{"formula": "Y3CF5", "sg": "P-62m", "case": "external pressure of 6 GPa", "xc": "PBEsol", "electron effective mass [electron masses]": 0.38}
{"formula": "Ga2SeS", "sg": "P-6m2", "xc": "GLLB-SC", "electron effective mass [electron masses]": 0.19}
{"formula": "cubic perovskite CsPbBr3", "case": "uniaxial strain ∥ [110]: +3%", "xc": "PBEsol", "remark": "doubtful: the result may have an error that comes from the set-up or the analysis", "electron effective mass [electron masses]": 0.20}
{"formula": "calcite LuBO3", "sg": "R-3c", "case": "(0001)-plane biaxial strain: +2%, cell clamped out of plane", "xc": "PBE+D3(BJ)", "electron effective mass [electron masses]": 0.45}
{"formula": "Tl4Ga4S3Se5", "sg": "P3m1", "case": "-2% equibiaxial strain in (0001)", "xc": "PBE+D3(BJ)", "electron effective mass [electron masses]": 0.07}
{"formula": "Mg2TiO4", "sg": "P4122", "xc": "LDA", "electron effective mass [electron masses]": 3.86}
{"formula": "hexagonal H4NF", "xc": "PBE+D3", "electron effective mass [electron masses]": 1.55}
{"formula": "ordered Sn0.2Si0.8C", "sg": "R3m", "xc": "TPSS", "remark": "doubtful: the gap is so narrow that the bands may be inverted", "electron effective mass [electron masses]": 0.29}
{"formula": "YInGa2N4", "sg": "Cm", "xc": "PBE", "electron effective mass [electron masses]": 0.10}
{"formula": "AlTaN2O", "sg": "C2/m", "case": "+1.6% equibiaxial strain in (001)", "xc": "PBEsol", "electron effective mass [electron masses]": 0.47}
{"formula": "W2Mo2Se7Te", "sg": "P3m1", "xc": "WC", "electron effective mass [electron masses]": 0.51}
{"formula": "Na4PbCTe", "sg": "R3m", "xc": "PBE", "electron effective mass [electron masses]": 0.97}